First-principles data

We ran HSE06 hybrid DFT on Ti4MoGa in P4/mcc and found that its lowest optical phonon at the zone centre (negative if imaginary) is -109.2 cm⁻¹.
When Nb2 Ni1 Ta3 in Cmmm is calculated with MACE-MPA-0 (machine-learned potential), the lowest optical phonon at the zone centre (negative if imaginary) is 60.64 cm⁻¹.
We ran SevenNet-0 (machine-learned potential) on Cd1 Pb1 S4 Sn2 in I4/mmm and found that its lowest optical phonon at the zone centre (negative if imaginary) is -126.5 cm⁻¹.
We ran CHGNet 0.3.0 (machine-learned potential) on Al1 Fe1 O4 in I4_1md and found that its lowest optical phonon at the zone centre (negative if imaginary) is 118.1 cm⁻¹.
When C18H10Cl2N2O4 in P21/c is calculated with r2SCAN+D3(BJ), the lowest optical phonon at the zone centre (negative if imaginary) is 30.40 cm⁻¹.
When InGa2Y3N6 in Amm2 is calculated with PET-OMat-S (machine-learned potential), the lowest optical phonon at the zone centre (negative if imaginary) is -248.3 cm⁻¹.
We ran DFT (PBEsol) on Ca2AsI in P3m1 and found that its lowest optical phonon at the zone centre (negative if imaginary) is 55.58 cm⁻¹, its mean electronic relative permittivity is 5.598, its long-wavelength refractive index (mean over directions) is 2.366 and its birefringence (extraordinary less ordinary index) is -0.156.
When an ultrathin sheet of F1 I1 Pb1 (+2% uniaxial strain in its plane, at right angles to a shortest lattice vector) is calculated with SevenNet-0 (machine-learned potential), the lowest optical phonon at the zone centre (negative if imaginary) is 29.05 cm⁻¹.
We ran WC on Ca1 H6 Ti1 in R-3m (remark: doubtful: it relaxed to a cell whose proportions differ from the given one's by over 8%) and found that its lowest optical phonon at the zone centre (negative if imaginary) is -905.2 cm⁻¹.
When Al2 O1 Sc4 in I4/mmm is calculated with MACE-MPA-0 (machine-learned potential), the lowest optical phonon at the zone centre (negative if imaginary) is 117.0 cm⁻¹.
When Cu4Ag3In3Sn2 in R3m is calculated with PET-OMat-S (machine-learned potential), the lowest optical phonon at the zone centre (negative if imaginary) is 23.95 cm⁻¹.
We ran MACE-MPA-0 (machine-learned potential) on Al1 Ga2 N2 P1 in P3m1 and found that its lowest optical phonon at the zone centre (negative if imaginary) is 88.00 cm⁻¹.